First-principles data

LAK on r2SCAN geometries gives an O atom (bonded to 2 Ga and 1 Zn; 3.38 Å from the defect) at interstitial H (charge -1; as H on metal; nearest metals Ga at 1.7 Å, In at 2.1 Å, Zn at 3.5 Å, Ga at 3.6 Å and Ga at 3.8 Å) in amorphous indium gallium zinc oxide with an atomic ratio of In:Ga:Zn = 1:2:1 (remark: such values missed their lab check; a learned potential made the glass; usually not the lowest form at this charge; includes a lasting rearrangement of the glass) an oxygen-17 quadrupolar coupling C_Q of 5.70 MHz.

PBEsol ΔSCF on r2SCAN+rVV10 geometries predicts that a surface Co atom (bonded to 7 Si, and to Cl of the adsorbate; 0.5 Å below the adsorbate-free surface's top heavy atom; one of 2 alike) beside intact adsorbed SnCl4 on Si-terminated bare CoSi$_2$(111) surface (outermost trilayer Si-Co-Si) (at a coverage of 0.91/nm²) (remark: its lab check passed, but had no case like this; partly dissociated, with a bond stretched by over 18%; its calibration, in a metal, may not carry over; at best metastable, as a reacted form is lower) has a Co 2p3/2 core-level binding energy relative to E$_F$ (calibrated against one experimental peak) of 778.31 eV.

hybrid DFT (HSE06) gives Ca on Ga's site next to In on Ga's site in wurtzite GaN (P63mc) (charge +1, spin 1, about Cs symmetry, nucleus: N with 4 Ga at 1.93 to 1.95 Å, 2.89 Å from the atom with the most spin, mean of 2 alike) a ¹⁴N Fermi contact hyperfine constant of 1.97 MHz, a ¹⁴N dipolar HFCC A$_{dip}$ (A∥ = A$_{iso}$ + 2A_dip) of 1.89 MHz, an e²Qq/h (¹⁴N) of 0.32 MHz, an asymmetry parameter η of 0.47, an integrated spin magnetization in the atom's Voronoi volume of 0.067 electrons and a PAW-sphere s spin population of the atom of 0.002 electrons.

LAK on r2SCAN geometries gives an In atom (bonded to 6 O; 2.83 Å from the defect) at interstitial H (charge -1; as a hydroxyl; nearest metals In at 2.6 Å, In at 2.8 Å, In at 2.8 Å, In at 2.8 Å and In at 2.8 Å) in amorphous InZnO_x (In/Zn = 5/1) (remark: such values missed their lab check, which had only other elements; a learned potential made the glass; it may ionize in a larger cell; metals trap two of the electrons, and in HSE06 such forms are almost never as stable as charge +1; includes a lasting rearrangement of the glass) a C_Q(¹¹⁵In) of -84 MHz.

r2SCAN+rVV10 predicts that the etch step (*Si)(*SiH)2SiH + H2O2(g) → (*SiH)2SiH(OH) + *Si(OH) (H2O2 breaking the Si-Si back bond) on Si(110) surface with each topmost Si atom bonded to one H atom (computational cell spanning 1.25 nm² in the surface plane) has a change in zero-point energy from the separated reactants to the product of 0.05 eV.

r2SCAN+rVV10 on r2SCAN geometries gives an extra Ti atom in silicon-rich hydrogenated amorphous silicon nitride (SiN:H) with 13% H (charge 0, mean over cells) (remark: not checked against measurements; the glass is a bond-switching model; an electronic state is unsure; a lower path may be missing) a barrier to diffuse 10 Å from its lowest-energy site of 3.35 eV.

hybrid DFT (HSE06) gives a Pd-on-Sn substitution (Pd$_\text{Sn}$) in rutile stannic oxide (charge +1, spin 1/2, about C2v symmetry, nucleus: Sn with 6 O at 2.06 to 2.07 Å, 3.71 Å from the atom with the most spin, mean of 2 alike) (remark: the isotropic part lacks core polarization) a principal ¹¹⁹Sn hyperfine coupling constant of smallest magnitude of 2.88 MHz, an intermediate-magnitude principal component of the tin-119 hyperfine interaction of 4.35 MHz and an A(¹¹⁹Sn) principal value (largest in magnitude) of 4.35 MHz.

LAK ΔSCF on r2SCAN geometries gives a Zn atom (neighbours O at 1.88, 1.99 and 2.00 Å; H at 1.68 Å; nearest metal Zn at 2.80 Å; 1.68 Å from the defect) at an O vacancy with two H 4.3 Å away (charge 0; as two H on metals; the missing O was bonded to 4 In; the metals nearest to the vacant site are In at 2.2 Å, In at 2.7 Å, In at 2.7 Å, In at 2.9 Å and Zn at 3.0 Å) in amorphous InZnO_x (In/Zn = 1/2) (remark: not checked against measurements; a learned potential made the glass; includes a lasting rearrangement of the glass) a Zn 2p core-level binding energy shift relative to the Zn average in the defect-free film of -0.06 eV.

PBEsol on r2SCAN geometries gives an Fe atom dissolved interstitially in amorphous Si$_3$N$_4$ (charge state +3, E$_F$ at midgap, averaged over the lowest-energy site of each cell) (remark: not checked against measurements; a learned potential made the glass; charge or spin leaves the guest in some cells; the guest binds to a flaw of the glass in some cells) an E$_{sol}$ vs. bulk Fe of 4.28 eV and a solution energy with a gas-phase Fe atom as reference of -1.37 eV.

TASK on r2SCAN geometries predicts that InGaZnO$_4$ (R3m) doped with zirconium to 4.9×10²⁰ atoms/cm³ (4% of the zinc sites) (Ga/Zn layer-ordered crystal, periodic neutral dopants, pristine r2SCAN cell, no SOC) (remark: the same calculation in HSE06 missed its lab check) has a theoretical E$_g$(doped) − E$_g$(undoped), taken between host-like band edges of -0.023 eV.

RPBE predicts that an Ir monomer on V(110) (remark: the same calculation in r2SCAN+rVV10 missed its lab check on barriers; the slab's magnetism may be an artefact) has a lowest-barrier direction's hop activation energy of 0.475 eV.

r2SCAN+rVV10 on rescaled r2SCAN geometries gives F bound to a monovacancy in zirconium (Zr) (P6$_3$/mmc, #194) (vacancies in thermal equilibrium, F$_2$ partial pressure of 1 bar, neglecting compound formation) (remark: not checked against measurements; beyond the dilute limit, so only a formal value) a log10 of the fluorine solubility (atoms per host atom) at 100 °C of 30.2, a log10 of the fluorine solubility (atoms per host atom) at 400 °C of 15.3 and a log10 of the fluorine solubility (atoms per host atom) at 800 °C of 8.4.

ωB97M-V/SMD//B3LYP-D4 gives the aqueous cleavage of the Si-O bond of Si(OH)3-OC(O)CH3 (a cluster model of deposited SiO2) by water (helped by H3PO4) (associative pathway, 3 additional explicit waters, etchant concentration 1 mol/L) (remark: this method missed its lab check) a complexation free energy at 25 °C (reactant complex minus separated reactants) of 10.7 kJ/mol, a ΔG for forming the first intermediate, an adduct, from the separate reactants at 25 °C of 44.4 kJ/mol, a relative Gibbs energy of the adduct INT2 (25 °C, separated reactants as zero) of 39.8 kJ/mol, a G$_{rel}$ of the 3rd TS (Si-O bond-breaking step, T = 25 °C, zero at isolated reactants) of 51.7 kJ/mol and a Gibbs free energy change from the separated reactants to the product complex at 25 °C of -3.6 kJ/mol.

HSE06-D3(BJ)//r2SCAN+rVV10 predicts that the reaction O-InMe2* + O → O-InOMe* + Me (ligand's substitution by a radical; following O-H* + InMe3 → O-InMe2* + CH4; the grafted In is bonded to one O and one OH of the surface) on hydroxylated bixbyite In$_2$O$_3$(111) with 3.4 bridging OH/nm² (cell cross-section 1.78 nm² parallel to the surface) (remark: not checked against measurements; no saddle was found) has a ΔE‡_overall, largest rise from any state to a subsequent one, desorption step included of 0.30 eV.

HSE06 on r2SCAN geometries predicts that an O atom (bonded to 4 Zn; 3.84 Å from the defect) at interstitial H (charge +1; as a hydroxyl; nearest metals Zn at 2.2 Å, Zn at 2.4 Å, Zn at 2.6 Å, Zn at 2.7 Å and In at 2.8 Å) in amorphous In-Zn oxide (In:Zn = 1:5) (remark: such values missed their lab check; a learned potential made the glass) has an oxygen-17 quadrupolar coupling C_Q of -3.13 MHz.

r2SCAN-D4//ωB97X-D3(BJ) gives the gas-phase abstraction Ir(acac)3 + OH → Ir(CH3C(O)CHC(CH2)O)(acac)2 + H2O (acac: acetylacetonate) (remark: the same calculation in ωB97M-V missed its lab check on transition metals' reaction enthalpies) an enthalpy change of the reaction at 298 K of -111.8 kJ/mol.